DFT results

compound & symmetry & case & method & remark & maximum displacement of a host atom from its unrelaxed position [angstrom] \\
\hline
BaCaRu2O8 & #148 & neutral hydrogen in an interstitial position, 36 atoms per supercell & r2SCAN meta-GGA & - & 1.280 \\
Ta4CrFe3 & #123 & neutral carbon in an interstitial position, 32 atoms per supercell & r2SCAN meta-GGA & - & 0.325 \\
PdPtGe & #129 & neutral helium in an interstitial position, 24 atoms per supercell & r2SCAN meta-GGA & - & 0.408 \\
VW7 & #123 & neutral hydrogen in an interstitial position, 32 atoms per supercell & r2SCAN meta-GGA & - & 0.072 \\
Mo7Ag & P4/mmm & neutral B interstitial, 32-atom cell & r2SCAN meta-GGA & - & 0.459 \\
La2HfZrO7 & #74 & neutral interstitial hafnium, 44 atoms per supercell & HSE06 hybrid DFT & - & 0.475 \\
AgSn2InTe4 & #10 & neutral interstitial silver, 32 atoms per supercell & r2SCAN meta-GGA & - & 0.355 \\
Sr5Zn6 & #65 & neutral vacant zinc site (site 2 of 3), 33 atoms per supercell & r2SCAN meta-GGA & - & 0.201 \\
BaSrAl4O8 & #44 & neutral lithium in an interstitial position, 28 atoms per supercell & r2SCAN meta-GGA & - & 0.439 \\
Sc3PtC & Imma & neutral Pt-on-Sc antisite (15-fold site), 30-atom cell & r2SCAN meta-GGA & - & 0.269 \\
hexagonal Li3Sb & P63/mmc & neutral Sb interstitial, under +2.4% of biaxial strain in the (0001) plane, 24-atom cell & DFT (PBEsol) & - & 2.331 \\
HfZr4C5 & #12 & neutral oxygen in an interstitial position, 30 atoms per supercell & r2SCAN meta-GGA & - & 0.188 \\
SnPtS4 & #164 & neutral interstitial tin, 36 atoms per supercell & r2SCAN+D3(BJ) & - & 0.460 \\
Hg2Zn2Se3Te & #115 & neutral interstitial selenium, 32 atoms per supercell & r2SCAN meta-GGA & doubtful: the cell, or its vacuum, may be too small for this result & 1.342 \\
Hf2CrN3 & #71 & neutral boron in an interstitial position, 30 atoms per supercell & DFT (PBEsol) & - & 0.659 \\
Sr2PtNi3Ge4 & #115 & neutral interstitial strontium, 30 atoms per supercell & r2SCAN meta-GGA & - & 1.377 \\
GeSi3C3Sn & P3m1 & neutral Ge interstitial, 48-atom cell & r2SCAN meta-GGA & doubtful: the cells may differ in a second way, such as a distortion that only some of them made, so their differences needn't come from the stated change & 1.944 \\
Na4TiO4 & P-1 & neutral H interstitial, 36-atom cell & r2SCAN meta-GGA & - & 0.697 \\
Sc8P3Te3S & R-3m & neutral P interstitial, 30-atom cell & r2SCAN meta-GGA & - & 0.207 \\
Zr3SeTe5 & #156 & neutral hydrogen in an interstitial position, 36 atoms per supercell & rVV10 & - & 0.226 \\
MgCd6HgTe8 & #1 & neutral interstitial mercury, 32 atoms per supercell & r2SCAN meta-GGA & - & 0.169 \\
SrAuP & #119 & neutral oxygen in an interstitial position, 30 atoms per supercell & r2SCAN meta-GGA & - & 0.254 \\
TaNb2MoGe8 & #6 & neutral interstitial tantalum, 24 atoms per supercell & r2SCAN meta-GGA & - & 0.380 \\
V2AgO6 & #2 & neutral vacant oxygen site (site 3 of 3), 36 atoms per supercell & DFT (PBEsol) & - & 0.596 \\